First-principles data

Ga3AlTe6 in R-3, rhombohedral by r²SCAN => volume 28 Å³ per atom
CISb in Pmmn, orthorhombic by HSE06+D3 => volume 42 Å³ per atom
Cu2LiMg3 in P4/mmm, tetragonal by GGA-PBEsol => density of states within about 0.2 eV of the Fermi level 0.350 states/eV per atom
Zr6C2O in P42/mnm, tetragonal by GGA-PBEsol => density of states within about 0.4 eV of the Fermi level 0.597 states/eV per atom, shear modulus (Hill average) 87.85 GPa, Young's modulus (Hill average) 224.9 GPa, elastic constant C11 243.0 GPa, elastic constant C12 164.2 GPa, elastic constant C13 97.65 GPa
InAlSr6O2 in Fm-3m, cubic, +1.5% biaxial strain in the (001) plane, other dimensions held by r²SCAN => density of states within about 0.2 eV of the Fermi level 0.844 states/eV per atom, energy relative to the unstrained cell 3.174 meV/atom, mean in-plane stress, positive in tension 1.260 GPa
PtSeO4 in Cmcm, orthorhombic, at 2.5 GPa by r²SCAN => hole mass (harmonic mean over directions) 2.301 m_e
K3GaF6 in I4/m by r2SCAN0 => calculated band gap 9.5 eV
Ti2ScN3 in P-3m1, trigonal, on the lattice of ScHf2N3 by r2SCAN+SOC => density of states within about 0.2 eV of the Fermi level 0.375 states/eV per atom
BiPt4Ag4 in I4/mmm, tetragonal by PET-OMat-S (machine-learned potential) => volume 18 Å³ per atom
Al5AgCu4 in P4/mmm, tetragonal, +2.4% uniaxial strain along [110], other dimensions held by PET-OMAD-S (machine-learned potential) => energy relative to the unstrained cell 5.055 meV/atom, uniaxial stress, positive in tension 4.598 GPa
BeSnZnSe3 in P3m1 by GGA-PBEsol => density 5.015 g/cm³, mean distance to the nearest neighbour 2.427 Å, lattice constant a 3.805 Å, lattice constant c 11.36 Å, mean distance from the Be site to its 6 nearest neighbours 2.988 Å
O1-NiO2 in P-3m1 by HSE06+D3 => calculated band gap 2.7 eV
Cu5Au in Pmmn, orthorhombic by r²SCAN => formation energy 0.0 eV per atom
B2 AuTi in Pm-3m, cubic by HSE (remark: doubtful) => magnetic moment 0.7 μB per atom
Cu4AuTb in F-43m, cubic by MACE-MPA-0 (machine-learned potential) => volume 15 Å³ per atom
Ni3CoFe in R3m, rhombohedral, at 4 GPa by BEEF-vdW => density of states within about 0.2 eV of the Fermi level 1.014 states/eV per atom, spin polarisation near the Fermi level -69.23 %, largest spin moment on one atom 2.503 μB
Al3Co2Cu in I4/mmm, tetragonal, +6.75% shear strain between [100] and [001] by mBEEF => calculated band gap 0.0 eV
K2MgCoH6 in P-3m1 by HSE => volume 14 Å³ per atom
Hf3CoBi in P21/m by HSE => volume 21 Å³ per atom
Ti3Si in Pm-3n, cubic by rev-vdW-DF2 => formation energy -0.5 eV per atom
Na2AlBSe4 in I-4 by r2SCAN-L => hole mass (harmonic mean over directions) 0.559 m_e
U2PN2 in I4/mmm, tetragonal by GGA-PBEsol => volume 15 Å³ per atom
ScGaAl2O6 in P-3m1 by MACE-MPA-0 (machine-learned potential) => formation energy -3.0 eV per atom
Zn5CoSc6 in Immm, orthorhombic by GGA-PBEsol => density of states within about 0.4 eV of the Fermi level 0.713 states/eV per atom
Ga2ZnAu in Cmcm, orthorhombic by HSE => formation energy -0.1 eV per atom
scheelite WSrO4 in I41/a, tetragonal, -1.5% uniaxial strain along [110] by optB88-vdW => calculated band gap 4.2 eV
InTlIr4U4 in P4/m, tetragonal, +1.5% biaxial strain in the (001) plane by GGA-PBEsol => strain normal to the (001) plane -1.906 %
FeSn2 in Fddd, spins alternating (001) planes by r²SCAN => magnetic moment 0.0 μB per atom
H6VO3F3 in R3m, rhombohedral by GGA-PBEsol (remark: doubtful: the gap is so narrow that the bands may be inverted) => hole mass (harmonic mean over directions) 5.582 m_e
WS3 in Pbcn, orthorhombic by r2SCAN+D3(BJ) => electron effective mass 0.40 electron masses
HfSSe, two-dimensional crystal, on the lattice of TaSSe by r²SCAN => electron affinity 5.6 eV
MnFe3Pt3Ni in Pmm2 by GGA-PBEsol => volume 13 Å³ per atom